adsorbate-free diamond(100)-(2×1) with symmetric dimers, etch step CF4(g) → CF3 (on 1 C) + F (on 1 C) (CF4 breaking its C-F bond), lateral cell size: 1.01 nm² by r2SCAN+rVV10 (remark: r2SCAN+rVV10's magnetism here may be an artefact) → zero-point vibrational energy (ZPVE) correction to the barrier height from the adsorbed state -0.09 eV, zero-point energy correction to the TS energy with respect to the isolated reactants -0.06 eV, zero-point energy term in the adsorption energy of the pre-reaction complex 0.03 eV, ZPE correction to the reaction energy (separated reactants → product) 0.06 eV
the gas-phase protolysis Sc(acac)3 + HCl → Sc(acac)2Cl + Hacac, Hacac: acetylacetone (enol), acac: acetylacetonate by ωB97M-V//ωB97X-D3(BJ) → Eckart transmission coefficient for the highest-energy transition state at 100 °C 1, Eckart transmission coefficient for the highest-energy transition state at 200 °C 1, Eckart transmission coefficient for the highest-energy transition state at 300 °C 1, Eckart transmission coefficient for the highest-energy transition state at 400 °C 1
Si(100)-(2×1), with one Br on each dimer atom, C atom (in CH3AlCl; bonded to 3 H and Al) of reacted AlMe2Cl (split into CH3AlBrCl (with Br from the slab, with no bond to the surface) and CH3 (on Si)), coverage 0.85 per nm² by r2SCAN ΔSCF on r2SCAN+rVV10 geometries (remark: its lab check passed, but had no case like this; other products may be lower) → C 1s core ionization energy (relative to the vacuum level of the surface with no adsorbate, calibrated using one experimental peak) 288.37 eV
wurtzite gallium(III) nitride, substitutional Mn on the Ga site complexed with substitutional In on the Ga site (Mn_Ga–In_Ga), charge -1, spin 5/2, about Cs symmetry, nucleus: Ga with 4 N at 1.90 to 1.96 Å, 3.16 Å from the atom with the most spin, mean of 2 alike by PBEsol on HSE06 geometries (remark: the isotropic part lacks core polarization) → isotropic hyperfine parameter a(⁶⁹Ga) 10.8 MHz, ⁶⁹Ga anisotropic hyperfine parameter b (A∥ = a + 2b) 0.57 MHz
NH2/NH-terminated a-Si3N4 (4.3 NH2 nm⁻², 4.3 NH nm⁻²), etch step (*N)2(*NH)SiF + HCl(g) → (*N)(*NH)SiClF + *NH (HCl breaking the Si-N back bond (to *N)), site: Si, initial bonds: F 1.61 Å, N 1.70 Å, N 1.78 Å, N 1.82 Å, bond broken: 1.78 Å, cell area: 1.16 nm² by rev-vdW-DF2//r2SCAN+rVV10 (remark: not checked against measurements; its edge-sharing tetrahedra may be unusually reactive; one patch of a glass that a learned potential made; one site of one small amorphous model; the surface is metastable, as it has a lower form) → energy change on forming the product from the separated reactants -0.68 eV
rutile germania, substitutional F on the O site complexed with substitutional As on the Ge site (F_O–As_Ge), +1 charge state, S = 1/2, symmetry close to Cs by HSE06 (remark: this charge is never the stable one) → total arsenic spin population 0.34 electrons, total fluorine spin population 0.06 electrons, total germanium spin population 0.04 electrons, total oxygen spin population 0.55 electrons
hydrogen interstitial defect in a-In-Si-O, In/Si = 5/1, S1 (155-atom structural model) by r2SCAN + transition-state theory (remark: a learned potential made the glass; not checked against measurements) → proton-to-deuteron diffusion coefficient ratio at 100 °C 1.4, proton-to-deuteron diffusion coefficient ratio at 200 °C 1.3, proton-to-deuteron diffusion coefficient ratio at 300 °C 1.3, proton-to-deuteron diffusion coefficient ratio at 400 °C 1.3
an extra Al atom in amorphous LaAlO3, charge +1, mean over cells by r2SCAN (remark: a learned potential made the glass; a saddle is unconfirmed) → Bader charge on the aluminum (Al) atom at the migration transition state 1.85 e, glass strain energy at the top of the migration barrier 7.33 eV
(2×1) Ge(100) with one hydrogen atom chemisorbed on each atom of the surface dimers, etch step (*Ge)2(*GeH)Ge• + CF4(g) → (*Ge)2(*GeH)GeF + CF3(g) (the dangling bond taking F from CF4), lateral cell size: 1.28 nm² by r2SCAN+rVV10 (remark: not checked against measurements) → ΔE_ads prior to reaction (< 0 when bound) -0.20 eV, relative energy of the separated products (separated reactants = 0) 0.67 eV, relative energy of the adsorbed product state (separated reactants = 0) 0.49 eV, E_des of the gaseous product 0.18 eV
In-Ga-O in the amorphous phase (In:Ga at. ratio 1:5), In atom (with a share of the trapped electrons; neighbours O at 2.11, 2.12 and 2.13 Å; nearest metal Ga at 2.62 Å; 5.15 Å from the defect) at an O vacancy holding one H (charge -1; as H on metal; the missing O was bonded to 3 Ga; nearest metals Ga at 1.8 Å, Ga at 1.8 Å, Ga at 2.6 Å, Ga at 3.4 Å and Ga at 3.5 Å) by HSE06 on r2SCAN geometries (remark: such values missed their lab check, which had only other elements; a learned potential made the glass; metals trap two of the electrons, and in HSE06 such forms are almost never as stable as charge +1; includes a lasting rearrangement of the glass) → ¹¹⁵In quadrupolar coupling constant C_Q -300 MHz, asymmetry η_Q of the quadrupole coupling tensor 0.39
In-Zn-O in the amorphous phase (In:Zn at. ratio 1:1), O atom (neighbours In at 2.14 Å (which has 5 O), In at 2.15 Å (4 O), In at 2.16 Å (4 O); 1.53 Å from the defect) at an O vacancy (charge +2; the missing O was bonded to 4 In; nearest metals In at 1.7 Å, In at 2.5 Å, In at 2.7 Å, In at 2.7 Å and Zn at 3.5 Å) by r2SCAN with half a core hole (remark: such values missed their lab check; a learned potential made the glass; the structure isn't a minimum in HSE06) → O K-edge XANES onset shift (same atom, with defect minus without) 0.03 eV, O K-edge absorption centroid shift relative to the same atom without the defect -0.18 eV
breakdown of Si3H8 already adsorbed on Si/Ti-terminated Ti5Si3(0001) into SiH3SiH2* and SiH3* by r2SCAN+rVV10//rev-vdW-DF2 (remark: not checked against measurements; run without spin, with rev-vdW-DF2's change with spin added; the program warned about an electronic state) → ΔE_rxn (species adsorbed separately) -2.23 eV
wurtzite AlN (P63mc), Sr on Al's site, charge +1, spin 1, about Cs symmetry, nucleus: Al with 4 N at 1.87 to 1.90 Å, 4.51 Å from the atom with the most spin, mean of 2 alike by PBEsol on HSE06 geometries (remark: the isotropic part lacks core polarization) → isotropic component of the aluminum-27 hyperfine interaction 0.18 MHz, ²⁷Al anisotropic hyperfine constant b (A∥ = a + 2b) 0.94 MHz
trimolybdenum silicide (Pm-3n), Ag impurity, element-rich limits at μ_i = μ_i(pure element) or where a vacancy formation energy reaches zero, other compounds neglected by PBEsol on r2SCAN geometries (remark: the same calculation in r2SCAN missed its lab check; this route is in doubt) → Q (V_Mo mechanism, equilibrium, Mo-rich, from the most stable site) 5.98 eV, equilibrium E_a for Mo-vacancy-assisted diffusion from the ground-state site, Si-rich 3.72 eV
HfZrO4 (Pc), Y on Zr's site next to a vacancy of O, polar orthorhombic phase, Hf and Zr in alternate (001) planes, charge +2, spin 1/2, on the O site with 1 Hf and 2 Zr at a mean 2.11 Å, about C1 symmetry, nucleus: Y with 7 O at 2.18 to 2.79 Å, part of the defect, 2.35 Å from the atom with the most spin by HSE06 → atomic spin population (Voronoi partitioning) -0.001 electrons, l = 1 component of the spin population in the atom's PAW sphere 0.001 electrons, d-projected spin magnetization within the atom's PAW sphere -0.002 electrons, f-projected spin magnetization within the atom's PAW sphere 0.001 electrons
hexagonal ZnO (P63mc) in which V substitutes for 1.39% of the Zn (dopant concentration 5.9×10²⁰ cm⁻³), periodic dopants in the neutral charge state, lattice vectors of the r2SCAN-relaxed undoped host, spin-orbit effects omitted by TASK on r2SCAN geometries (remark: not checked against measurements) → rigid-band Fermi level above the CBM of the pristine host at the same electron density 0.789 eV, DOS(E_F) of the pristine host under equivalent rigid-band electron doping 1.4e+21 per eV per cm³